DFT-r2SCAN predicts that elemental ruthenium (Ru) [Fm-3m, no. 225] (under uniaxial compression along [111], all other stress components relaxed) has a lowest phonon frequency (over a small supercell's wavevectors without the translations, negative if imaginary, at 4% compressive strain) of 1.91 THz.

HSE06 ΔSCF on r2SCAN+rVV10 geometries gives a C atom (bonded to 2 H, N and C; C-N 1.48 Å, C-C 1.52 Å) of intact adsorbed Hf(NEtMe)4 on fluorinated (-111) face of monoclinic-phase HfO2 carrying 18.3 fluorine atoms per square nanometer (at a coverage of 0.76/nm²) (remark: its lab check passed, but had no case like this; the surface is metastable, as it has a lower form; a bond of the surface opens) a core-level C 1s binding energy (from the vacuum level of the adsorbate-free surface, calibrated to one measured line) of 292.52 eV.

RPBE on rescaled r2SCAN geometries predicts that an unsupported (001) film with a thickness of 0.89 nm, made of Cu3Al [Pmmn, no. 59] (Al/Cu termination on both sides with the cut 0.77 Å above the next Cu layer, 8 atomic layers, axes chosen so that a is shorter than b) has a density of states at the Fermi level of 0.298 states/(eV atom).

DD-r2SCAN gives In replacing Al (InAl) in α-aluminum(III) oxide [R-3c, no. 167] (total magnetic moment 1 μB for q = +1 and 0 μB for q = 0) (remark: such values missed their lab check) an effective phonon energy (charge +1, along the +1/0 configuration coordinate) of 52 meV, a relaxation energy (charge 0, from the geometry of charge +1) of 1.61 eV, a Huang Rhys factor (charge 0, from the geometry of charge +1) of 24, an effective phonon energy (charge 0, along the +1/0 configuration coordinate) of 59 meV and an emission width at 0 K (electron capture at charge +1) of 0.79 eV.

r2SCAN molecular dynamics gives one impact of a neutral 25 eV H atom on bare (110) face of Mo (normally incident, aimed 0.87 Å from a top-layer Mo atom and 0.84 Å from one 2.1 Å deep, substrate temperature 0 K, depths relative to the highest substrate atom, negative above it) (remark: the slab is thin for this impact; one trajectory, not a mean; leaves out the loss to the electrons, which may be larger) a depth of the projectile (at 5.6 fs) of 0.72 Å, a depth of the projectile (at 6.5 fs) of 1.16 Å, a depth of the projectile (at 17.6 fs) of 6.22 Å, a depth of the projectile (at 30.5 fs) of 2.83 Å, a depth of the projectile (at 43.9 fs) of 6.33 Å and a depth of the projectile (at 56 fs) of 10.07 Å.

RPBE//rev-vdW-DF2 predicts that CC(O)CHC(CF)O adsorbed on Al/Cu-terminated η2-CuAl(001) (axes b < c < a) (remark: the same calculation in rev-vdW-DF2 missed its lab check; the surface itself rearranges; some starts fell apart, so it may be short-lived) has a formation energy (against CH4(g), H2O(g), HF(g) and H2(g)) of 9.34 eV.

DFT-PBEsol predicts that the band of the C-H stretch of CH2 bonded to C and N (the 4th highest in wavenumber of 4 such; one mode per cell) at the reacting site after the step Si-H* + Hf(NEt2)4 → Si-Hf(NEt2)3* + HNEt2 on 2×1-reconstructed (100) face of silicon with one hydrogen atom chemisorbed on every dimer atom (simulation cell of 1.2 nm²) (remark: the product may have lower forms) has a mean length of the stretching bonds of 1.128 Å.

HSE06 on r2SCAN geometries gives an O atom (bonded to 1 Ga and 2 Zn; 3.85 Å from the defect) at an O vacancy holding two H (charge +2; as one H on metal and a hydroxyl; the missing O was bonded to 2 Ga and 1 Zn; nearest metals Zn at 1.7 Å, Ga at 1.8 Å, Ga at 3.0 Å, Ga at 3.1 Å and Ga at 3.6 Å) in gallium zinc oxide (amorphous, 1 Ga per 1 Zn) (remark: such values missed their lab check; a learned potential made the glass; includes a lasting rearrangement of the glass) a quadrupole coupling C_Q of ¹⁷O of 4.97 MHz.

ωB97X-D3(BJ) gives the reactant complex of the gas-phase abstraction ScCp2Cl + CH3 → ScCp2 + CH3Cl (S = 1/2) a Sc-Cl distance (bond that the reaction breaks) of 2.38 Å, a Sc-Cl Mayer bond order (bond that the reaction breaks) of 0.99, a C-Cl distance (bond that the reaction forms) of 3.37 Å and a C-Cl Mayer bond order (bond that the reaction forms) of 0.00.

r2SCAN+rVV10 predicts that pseudomorphic 2 ML Pd/Cu(100) (remark: the added element's arrangement is assumed) has a work function of 5.31 eV.

HSE06-D3(BJ) on r2SCAN+rVV10 geometries predicts that a bilayer of WSiGeN4 (N-Ge-N-W-N-Si-N from the bottom) on WSi2N4 sliding from AbBcBbA BaAcAaB to AbBcBbA CbBaBbC stacking (site order bottom to top, uppercase = anion, coherently strained layers) (remark: not checked against measurements) has a change in the electrostatic potential step (vacuum above minus below) of -83.7 mV and a switchable 2D polarization (half the magnitude of the change in the vertical dipole per area) of 0.371 pC/m.

optB86b-vdW on r2SCAN geometries gives Sc on Ti's site in TiSi [Pnma] (remark: not checked against measurements) a solution energy (against bulk Sc and bulk Ti) of 0.13 eV.

DFT-HSE06 predicts that polar Pca2₁ Hf0.5Zr0.5O2 with cation-site fractions of 6.25% Al and 6.25% P (mechanically free, single Hf14Zr14Al2P2O64 SQS, monodomain, long axis as 1, polarization as 3, sign of P taken from the fluorite reference) (remark: not checked against measurements) has a piezoelectric constant e31 of -2.58 C/m², a piezoelectric constant e32 of -1.53 C/m², a piezoelectric constant e15 of -0.51 C/m² and a piezoelectric constant e24 of 0.51 C/m².

r2SCAN+rVV10 gives the reaction P=O + HCl → P(Cl)-OH of one molecule with one P=O bond in borophosphosilicate glass (BPSG) with 3 B and 2 P atoms per 14 Si atoms (Si28B6P4O75 cell) (at one 1.45 Å bond picked for a low transition state and for a low product, with the attacked P bonded to 4 O, and the double bond's O to 1 P, at the transition state) (remark: the glass is a bond-switching model) a Bader charge of the attacked P of 3.61 e, a Bader charge of the double bond's O of -1.42 e, a Bader charge of the molecule's Cl of -0.60 e and a Bader charge of the transferred H of 0.69 e.

r2SCAN molecular dynamics gives the recoil ejection of Ge from the surface of H-capped Si0.5Ge0.5(100)-(2×1) surface (one H per dimer atom) in which 4.9 H per nm² have been exchanged for F (kick along the outward normal to the Ge atom, which has 2 Ge-Si and 1 Ge-Ge bonds to the surface and lies 2.62 Å below the highest atom, 1.22 nm² cell at 0 K, one trajectory after a recoil of 7.486 eV) a kinetic energy of the Ge along the normal (at 136.3 fs) of 0.83 eV, a kinetic energy of the Ge along the normal (at 173.8 fs) of 0.58 eV and a kinetic energy of the Ge along the normal (at 217.3 fs) of 0.43 eV.

HSE06 on r2SCAN geometries gives the nearest metal to an H on metal at an O vacancy holding one H (charge -1; with two electrons trapped on metals) in amorphous In-Zn oxide (In:Zn = 1:5) (remark: such values missed their lab check; a learned potential made the glass; most sites may ionize in a larger cell; some sites include a lasting rearrangement of the glass; most sites are probably less stable than at charge +1) a size of the quadrupole coupling C_Q of ⁶⁷Zn (mean over 16 sites where that is Zn) of 18.0 MHz, a size of the quadrupole coupling C_Q of ⁶⁷Zn (lowest of 16 sites where that is Zn) of 9.3 MHz, a size of the quadrupole coupling C_Q of ⁶⁷Zn (highest of 16 sites where that is Zn) of 37.4 MHz and a scatter (1σ) of the size of the quadrupole coupling C_Q of ⁶⁷Zn (over 16 sites where that is Zn) of 8.7 MHz.